First-principles data

We ran mBEEF on a substitutional Ga impurity at the Zn site (site 2 of 3) in ordered SrZn<sub>2</sub>In<sub>0.5</sub>Al<sub>1.5</sub> (space group C222) (1 in 12) (remark: doubtful: it includes the strain energy of another functional's geometry) and found that its substitution energy is -0.39 eV. When a substitutional Mg impurity at the Al site (next to 5 As and 1 P) in Al<sub>6</sub>As<sub>4</sub>GaP<sub>3</sub> (space group C2/m) (1 in 18) is calculated with HSE (remark: doubtful: it includes the strain energy of another functional's geometry), the substitution energy is -0.24 eV. When a substitutional Ta impurity at the vanadium site (site 1 of 2) in monoclinic InO<sub>4</sub>V (space group C2/m) (1 in 4) is calculated with GGA-PBEsol, the substitution energy is -1.18 eV. When a substitutional Cd impurity at the Hg site in ordered Mg<sub>0.5</sub>Hg<sub>0.5</sub>Se (space group P2<sub>1</sub>/m) (1 in 8) is calculated with GGA-PBEsol, the substitution energy is -0.50 eV. When Ba substituting for K (12-fold site) in K3CrO8 (space group I-42m) (1 in 6) is calculated with r2SCAN+rVV10, the substitution energy is -1.79 eV. When a substitutional Hf impurity at the Ti site in MgNbTi<sub>2</sub> (space group P4/mmm) (1 in 16) is calculated with r²SCAN, the substitution energy is 0.10 eV. When a substitutional P impurity at the O site (site 3 of 4) in dolerophanite (Cu<sub>2</sub>O<sub>5</sub>S) (1 in 20) is calculated with HSE, the substitution energy is 3.97 eV. When a substitutional Pt impurity at the Si site in pyrite-type N<sub>2</sub>Si (1 in 8) is calculated with DFT-LDA (remark: doubtful: it includes the strain energy of another functional's geometry), the substitution energy is 4.36 eV. We ran BLYP+D3 on a substitutional Sb impurity at the Sn site in K<sub>2</sub>PbSe<sub>4</sub>Sn<sub>2</sub> (space group C2/m) (1 in 12) (remark: doubtful: it includes the strain energy of another functional's geometry) and found that its substitution energy is 1.02 eV. We ran GGA-PBEsol on the Br_Se defect (site 2 of 2) in Pb3SSeTe (space group P3m1) (1 in every 6 substituted) and found that its substitution energy is -0.13 eV. We ran SevenNet-l3i5 (machine-learned potential) on a substitutional Mg impurity at the Sn site in chalcopyrite As<sub>2</sub>SnZn (space group I-42d) (1 in 8) and found that its substitution energy is -0.27 eV. We ran r²SCAN on a substitutional Bi impurity at the Ti site in InNTi<sub>3</sub> (space group R-3m) (1 in 21) and found that its substitution energy is 4.01 eV. When a substitutional C impurity at the N site (6-fold site) in Ba<sub>2</sub>N<sub>3</sub>V (space group Cmcm) (1 in 18) is calculated with r2SCAN+rVV10, the substitution energy is 3.30 eV. When a substitutional Hg impurity at the Au site in AuBa<sub>2</sub>Ge<sub>3</sub>Pd<sub>4</sub> (space group P-4m2) (1 in 4) is calculated with HSE, the substitution energy is -0.11 eV. When a substitutional Bi impurity at the Sb site in InPd<sub>2</sub>Sb (space group P-6m2) (1 in 8) is calculated with HSE, the substitution energy is 0.33 eV. We ran MACE-MPA-0 (machine-learned potential) on a substitutional As impurity at the Sb site (site 4 of 5) in Al<sub>3</sub>Ga<sub>3</sub>PSb<sub>5</sub> (space group Pmm2) (1 in 10) and found that its substitution energy is -0.41 eV.